Computed values

- Zn2Al3 in P-3m1: RPA@r²SCAN energy of formation 0.2 eV/atom
- BaCaSn2O6 in P4/mmm: rigid-ion Morse (force field) bulk modulus 156 GPa
- orthorhombic CoNi3 in Pmmn: GGA-PBEsol energy of formation 0.0 eV/atom
- IrCo4 in C2/m, -0.8% uniaxial strain along [100]: PET-OMat-S (machine-learned potential) energy relative to the unstrained cell 0.695 meV/atom, uniaxial stress, positive in tension -2.387 GPa
- V2GaS4 in I41/amd, +2% uniaxial strain along [110]: PBEsol+DMFT largest lasting moment of a d shell in the paramagnet 2.386 μB, largest instantaneous moment of a d shell 2.689 μB
- trigonal AcAgO6Se in P312: LAK energy of formation -1.4 eV/atom
- orthorhombic Mn2Ni4PdPt in Pmmm, (001) plane strained biaxially by +1.5%: GGA-PBEsol density of states within about 0.2 eV of the Fermi level 1.001 states/eV per atom, spin polarisation near the Fermi level 10.07 %, largest spin moment on one atom 3.369 μB, energy relative to the unstrained cell 3.993 meV/atom, mean in-plane stress, positive in tension 3.614 GPa
- trigonal Hf2W7 in P-3m1: optPBE-vdW volume 17 Å³/atom
- monoclinic MoSe8TaTi2 in Cm: r²SCAN+rVV10 density of states within about 0.4 eV of the Fermi level 0.446 states/eV per atom, spin polarisation near the Fermi level 16.99 %, largest spin moment on one atom 0.338 μB
- rhombohedral F6ScTl in R-3, constrained to the InTlF6 lattice: ωB97X computed smallest direct gap 11.54 eV
- tetragonal Cr5Ir in P4/mmm, (001) plane strained biaxially by +1.5%: PBEsol+DMFT largest lasting moment of a d shell in the paramagnet 0.458 μB, largest instantaneous moment of a d shell 2.045 μB, mass enhancement of the quasiparticles 1.341
- Mo3Ru3Co2 in Pmm2: MACE-MPA-0 (machine-learned potential) volume 14 Å³/atom
- LiEu2Ga7 in P-4m2: PBE+U net moment 0.0 μB/atom
- monoclinic In2La2S5Se in Cm: optPBE-vdW (remark: doubtful: it includes the strain energy of another functional's geometry) energy of formation -1.4 eV/atom
- trigonal MoS2Te2Zr in P3m1: r²SCAN+D3(BJ) density of states within about 0.2 eV of the Fermi level 0.282 states/eV per atom
- Fe5Pb in Cmmm: GGA-PBEsol density of states within about 0.2 eV of the Fermi level 0.791 states/eV per atom, spin polarisation near the Fermi level -30.19 %, largest spin moment on one atom 2.543 μB